Q: What does ωB97X-D3(BJ) give for gaseous SbH2(NEt2) (name: (diethylamido)dihydridoantimony)?
A: The shortest Sb-H distance (center to ligand) is 1.704 Å, the longest Sb-H distance (center to ligand) is 1.718 Å, the Sb-N distance is 2.022 Å, the H-Sb-H angle is 91 degrees, the smallest H-Sb-N angle is 97 degrees and the largest H-Sb-N angle is 98 degrees.